DFT results

gaseous ZnH(NMe2), name: (dimethylamido)hydridozinc by binary-encounter-Bethe (BEB) theory on Hartree-Fock orbitals with an ωB97M-V threshold (remark: not checked against measurements) -> total electron-impact ionization cross section at 50 eV 10.5 Å², total electron-impact ionization cross section at 70 eV 11.2 Å², total electron-impact ionization cross section at 100 eV 11.0 Å², total electron-impact ionization cross section at 200 eV 9.05 Å², total electron-impact ionization cross section at 500 eV 5.62 Å², total electron-impact ionization cross section at 1000 eV 3.53 Å²
decomposition of surface-bound SiH3OH to surface-bound SiH2OH and hydrogen adatom on Mo(321) by optB88-vdW//rev-vdW-DF2 (remark: not checked against measurements) -> Δ_rE for separately adsorbed species -0.95 eV
clean Ru(0001), Cl atom (bonded to 3 Ru of the surface; one of 2 alike) of reacted Cl2 (split into 2 × Cl (on Ru)), 0.99 nm⁻² coverage by PBEsol ΔSCF on r2SCAN+rVV10 geometries (remark: not checked against measurements; other products may be lower) -> Cl 2p3/2 core-level shift (CLS) in binding energy from Cl bonded to Cl in the free Cl2 molecule, after addition of the adsorbate-free work function -3.78 eV
a-TiO2 with an OH site density of 4.1 sites/nm², reaction Mo(MeCp)(CO)2(NO) → Mo(MeCp)(CO)(NO)* + CO (Mo(MeCp)(CO)2(NO) = dicarbonyl(methylcyclopentadienyl)(nitrosyl)molybdenum), 1.46 nm² periodic slab, gas held at 10 Pa by transition-state theory on HSE06-D3(BJ)//r2SCAN+rVV10 (remark: r2SCAN+rVV10 missed its lab check on sticking probabilities; one patch of a glass that a learned potential made; with estimated vibrations) -> decadic logarithm of the rate coefficient in s⁻¹ for reaction out of the adsorbed state at 250 °C -2.2
single O atom on freestanding 1L h-BN with one V_B defect, at the saddle point for passage through the sheet by r2SCAN+rVV10 (remark: a lower path may be missing) -> max. harmonic vib. freq. of the guest (frozen host) 770 1/cm, ω_harm of the guest (2nd highest mode, fixed sheet) 765 1/cm, harmonic wavenumber of the guest with the sheet held still (3rd highest mode, negative if imaginary) -229 cm-1
low-density a-InGaZnO4 (ρ = 5.53 g/cm³), Zn atom (bonded to 4 O; 3.45 Å from the defect) at an O vacancy (charge 0; the missing O was bonded to 1 Ga and 3 Zn; nearest metals Zn at 1.7 Å, Ga at 1.8 Å, Zn at 2.2 Å, Zn at 3.3 Å and Zn at 3.5 Å) by r²SCAN (remark: such values missed their lab check; a learned potential made the glass; the sign means little, as η is near 1) -> C_Q(⁶⁷Zn) -25.5 MHz, asymmetry parameter η of the electric field gradient tensor 0.99
La7Pt3 (P6_3mc, No. 186), at the r2SCAN equilibrium geometry by PBEsol + Boltzmann transport with a constant mean free path (remark: the same calculation in r2SCAN missed its lab check; the mean Hall coefficient's sign depends on the scattering that is assumed) -> low-field Hall coefficient R_0 for H ∥ a at T = 295 K 3.93 ×10⁻¹⁰ m³/C, low-field ordinary Hall coeff. (295 K, B ∥ c, n-type negative) -12.6 ×10⁻¹⁰ m³/C, ordinary Hall effect (OHE) coefficient averaged over orientations at 295 K (weak field, negative for electrons) -1.57 ×10⁻¹⁰ m³/C
atomic nitrogen (one atom) on a free-standing pristine two-layer sheet of hexagonal SiO2 by RPBE-D3(0) on r2SCAN+rVV10 geometries (remark: r2SCAN+rVV10 missed the one such barrier measured; the atom probably desorbs more easily than it passes; partly strain, at r2SCAN+rVV10's lattice constant) -> permeation barrier across the sheet relative to the landing site 0.44 eV
the gas-phase dissociative ionization e⁻ + AlCl(NCO) → Al(NCO)⁺ + Cl + 2 e⁻ by r2SCAN-D4//ωB97X-D3(BJ) (remark: not checked against measurements) -> reaction threshold energy from thermochemistry at 0 K 12.24 eV
trifluoroacetylacetone (enol) adsorbed on bare Co(0001), coverage 1.19 per nm², intact by rev-vdW-DF2 (remark: the same calculation in r2SCAN+rVV10 missed its lab check) -> adsorption energy (negative if bound) -1.34 eV
TiN(111), with a full layer of O in the places of the next N, and H on one O in three, surface Ti atom (bonded to 3 O, and to 2 O of the adsorbate; 0.8 Å above the adsorbate-free surface's top heavy atom) beside intact adsorbed O2, coverage 1.08 per nm² by r2SCAN ΔSCF on r2SCAN+rVV10 geometries (remark: its lab check passed, but had no case like this; an idealized termination; at best metastable, as a reacted form is lower; a bond of the surface opens) -> E_B(Ti 2p3/2) − E_B(substrate Ti 2p3/2) 1.35 eV, initial-state term of ΔE_B(Ti 2p3/2) relative to the substrate line 0.59 eV, Ti 2p3/2 XPS shift due to final-state effects, measured from the substrate's own peak 0.76 eV
elementary step BBB* → B2* + B* at the Al/Ir-terminated (110) surface of IrAl by harmonic transition-state theory on RPBE//rev-vdW-DF2 -> log10 of the forward rate coefficient in s⁻¹ at 200 °C 1.4, log10 of the forward rate coefficient in s⁻¹ at 300 °C 3.4, log10 of the forward rate coefficient in s⁻¹ at 400 °C 4.9, log10(k_rev/s⁻¹) at 300 °C, per site at unit coverages 6.5